First-principles data

B1 CaPo by a photodiode's simulation (drift-diffusion, with HSE06's gap and AMSET on r2SCAN's bands) → photodiode 3 dB bandwidth 2.81 GHz, product of 3 dB bandwidth and QE 2.81 GHz, J_sat 131.3 A/cm², quantum efficiency at a wavelength of 193 nm 100 %
PbS2 (space group R-3m), wavelength: 355, thickness: 2000, diameter: 80, bias: 5, gap: HSE06, bands: semilocal, permittivity: 17 by a photodiode's simulation (drift-diffusion from r2SCAN+rVV10 and HSE06, with an input set by hand) (remark: with an input set by hand) → photodiode 3 dB bandwidth 4.57 GHz, quantum efficiency at a wavelength of 355 nm 100 %, product of 3 dB bandwidth and QE 4.57 GHz, J_sat 351.8 A/cm²
Ca2Ge3O8 (space group C2/m), wavelength: 193, thickness: 2000, diameter: 80, bias: 5, gap: HSE06, bands: semilocal, electron mobility: 50 by a photodiode's simulation (drift-diffusion from r2SCAN and HSE06, with an input set by hand) (remark: with an input set by hand) → photodiode 3 dB bandwidth 4.42 GHz, quantum efficiency at a wavelength of 193 nm 100 %, product of 3 dB bandwidth and QE 4.42 GHz, J_sat 375.3 A/cm²
HgIn2S4 thiospinel by a photodiode's simulation (drift-diffusion, with HSE06's gap and AMSET on r2SCAN's bands) → photodiode 3 dB bandwidth 10.51 GHz, product of 3 dB bandwidth and QE 10.51 GHz, J_sat 661.2 A/cm², quantum efficiency at a wavelength of 355 nm 100 %